compound; symmetry; system; functional; principal ¹³C hyperfine value (smallest in size) [MHz]; principal ¹³C hyperfine value (middle in size) [MHz]; principal ¹³C hyperfine value (largest in size) [MHz]; core-polarization part of the isotropic ¹³C hyperfine coupling [MHz]
corundum (Al2O3); -; C(Al)-Zn(Al) complex, charge +2, spin 1, about C1 symmetry, nucleus: C with 3 O at 1.28 to 1.30 Å, part of the defect, 2.81 Å from the atom with the most spin; HSE06 hybrid DFT; -0.32; -0.83; 1.00; -0.06
cubic diamond (C); -; Au(C), charge -1, spin 1, about C3v symmetry, nucleus: C with 4 C at 1.52 to 1.55 Å, 3.94 Å from the atom with the most spin, mean of 6 alike; HSE06 hybrid DFT; 16.4; 16.4; 21.8; -1.48
4H-SiC; P63mc, no. 186; vanadium incorporated on the Si sublattice adjacent to a C monovacancy, 4H polytype, charge 0, spin 1/2, on the hexagonal site of C and the hexagonal site of Si, about Cs symmetry, nucleus: C with 3 Si at 1.86 to 1.89 Å and 1 V at 2.05 Å, 2.05 Å from the atom with the most spin, mean of 2 alike; HSE06 hybrid DFT; -23.1; -24.0; -25.1; 3.95
2H-AlN; -; C(N)-Ca(Al) complex, charge -1, spin 1/2, about C3v symmetry, nucleus: C with 3 Al at 1.92 Å and 1 Ca at 2.25 Å, part of the defect and with the most spin; HSE06 hybrid DFT; -21.4; -21.4; 167; -70.9